First-principles data

r2SCAN meta-GGA gives Fe6ZnInN2 [R-3m, No. 166] a nearest neighbours (Fe–N) of 1.94 Å, a nearest neighbours (Fe–In) of 2.69 Å and a nearest neighbours (Fe–Zn) of 2.69 Å. r2SCAN meta-GGA gives CuAgAuAl [F-43m, No. 216] a shear modulus of 30.4 GPa, a Young's modulus of 85.1 GPa, a Poisson ratio of 0.40, a density of 10.9 g/cm³, a hydrostatic bulk modulus of 140 GPa and a universal anisotropy index of 13. r2SCAN meta-GGA predicts that Zr13Pt2 [P-1, No. 2] has a theoretical band gap of 0.00 eV. r2SCAN+U predicts that SrCoP2O7 [P2_1/c, No. 14] has a mean spins with what they induce (Co) of 3 μB.